compound, symmetry, system, theory, remark, result
PtCoGe, -, "slab model of the (010) surface, around 9 Å in thickness, indices relative to the ordered structure's axes, outermost Co exchanged for Ru", PBEsol, -, ⟨d_NN⟩ 2.411 Å; distance between the outermost atomic planes 7.731 Å; distance from a substituted site to the nearest host atom in the film 2.438 Å
hexagonal Ca2Pd6Sb3, #189, "(10-10) slab, 6.6 Å thick", r²SCAN, -, ⟨d_NN⟩ 2.689 Å; slab thickness between the outermost nuclei 5.370 Å; smallest interatomic separation 2.592 Å
monoclinic K3BP2, #15, "(110) slab, 12.3 Å thick", HSE06, -, ⟨d_NN⟩ 2.446 Å; slab thickness between the outermost nuclei 10.66 Å; smallest interatomic separation 1.762 Å
trigonal ZrW2O8, #164, "freestanding sheet, layer number N = 1", rVV10, -, ⟨d_NN⟩ 1.813 Å; distance between the outermost atomic planes 7.031 Å; unit-cell parameter a 5.978 Å
orthorhombic NbCo, #62, "(001) slab, 5.0 Å thick", r²SCAN, -, ⟨d_NN⟩ 2.371 Å; slab thickness between the outermost nuclei 3.217 Å; smallest interatomic separation 2.290 Å
CoCuSn6, R-3, "(10-10) surface, 3.5 Å film", PBEsol, -, ⟨d_NN⟩ 2.490 Å; slab thickness between the outermost nuclei 2.848 Å; smallest interatomic separation 2.353 Å
marcasite-type OsTe2, -, "(100) slab, 15.8 Å thick", r²SCAN, -, ⟨d_NN⟩ 2.600 Å; slab thickness between the outermost nuclei 15.62 Å; smallest interatomic separation 2.509 Å
rhombohedral Mg2SeTe, #160, "(11-20) slab, 19.7 Å thick", HSE06, -, ⟨d_NN⟩ 2.609 Å; slab thickness between the outermost nuclei 18.33 Å; smallest interatomic separation 2.490 Å
rhombohedral LaYPS, #160, "(11-20) slab, 8.1 Å thick", r²SCAN, -, ⟨d_NN⟩ 2.763 Å; slab thickness between the outermost nuclei 6.289 Å; smallest interatomic separation 2.651 Å
orthorhombic Ru3CuAl8, #71, "(010) slab, 4.2 Å thick", r²SCAN, -, ⟨d_NN⟩ 2.572 Å; slab thickness between the outermost nuclei 2.747 Å; smallest interatomic separation 2.560 Å
hexagonal Ag2PdSn, #187, "(11-20) slab, 4.5 Å thick", r²SCAN, -, ⟨d_NN⟩ 2.755 Å; slab thickness between the outermost nuclei 3.420 Å; smallest interatomic separation 2.558 Å
monoclinic Mn5Co2, #15, "(110) slab, 7.9 Å thick", PBEsol, doubtful, ⟨d_NN⟩ 2.348 Å; slab thickness between the outermost nuclei 7.487 Å; smallest interatomic separation 2.317 Å
monoclinic BaAg2SiSe2Te2, #5, "(100) slab, 7.3 Å thick", HSE06, -, ⟨d_NN⟩ 2.566 Å; slab thickness between the outermost nuclei 7.170 Å; smallest interatomic separation 2.265 Å
monoclinic LaRuSn, #12, "(001) slab, 14.9 Å thick", r²SCAN, -, ⟨d_NN⟩ 2.539 Å; slab thickness between the outermost nuclei 13.33 Å; smallest interatomic separation 2.387 Å
MnFe3Co2, Cmmm, "(010) surface, 17.9 Å film", PBEsol, -, ⟨d_NN⟩ 2.402 Å; slab thickness between the outermost nuclei 15.86 Å; smallest interatomic separation 2.343 Å
SrNi2In2, -, "slab model of the (001) surface, around 10 Å in thickness, indices relative to the ordered structure's axes, outermost In exchanged for Tl", PBEsol, -, ⟨d_NN⟩ 2.584 Å; distance between the outermost atomic planes 9.024 Å; distance from a substituted site to the nearest host atom in the film 2.604 Å
rhombohedral In8GaSn6, #148, "(10-11) slab, 13.6 Å thick", PBEsol, -, ⟨d_NN⟩ 3.037 Å; slab thickness between the outermost nuclei 12.28 Å; smallest interatomic separation 2.828 Å
triclinic Ba2Sr2Ca3, #2, "(010) slab, 17.0 Å thick", r²SCAN, -, ⟨d_NN⟩ 3.942 Å; slab thickness between the outermost nuclei 15.34 Å; smallest interatomic separation 3.744 Å
tetragonal SrLa3Zn2, #123, "(101) slab, 14.5 Å thick", r²SCAN, -, ⟨d_NN⟩ 3.229 Å; slab thickness between the outermost nuclei 12.78 Å; smallest interatomic separation 3.006 Å
tetragonal Hf2NbAg, #123, "(110) slab, 7.1 Å thick", r²SCAN, -, ⟨d_NN⟩ 2.859 Å; slab thickness between the outermost nuclei 4.706 Å; smallest interatomic separation 2.807 Å
Mg3SSe2, Immm, "(100) surface, 7.6 Å film", HSE06, -, ⟨d_NN⟩ 2.502 Å; slab thickness between the outermost nuclei 6.052 Å; smallest interatomic separation 2.419 Å
tetragonal Ti4MnRh3, #123, "(110) slab, 4.2 Å thick", r²SCAN, -, ⟨d_NN⟩ 2.474 Å; slab thickness between the outermost nuclei 2.217 Å; smallest interatomic separation 2.379 Å
V8Pt, -, "(101) film, about 11 Å thick ({310} on the underlying cubic axes), with Ta for the outermost V", PBEsol, -, ⟨d_NN⟩ 2.521 Å; distance between the outermost atomic planes 10.44 Å; distance from a substituted site to the nearest host atom in the film 2.500 Å
trigonal SrFeO6I, #149, "(11-20) slab, 7.8 Å thick", HSE06, not the ground state, ⟨d_NN⟩ 1.879 Å; slab thickness between the outermost nuclei 6.812 Å; smallest interatomic separation 1.659 Å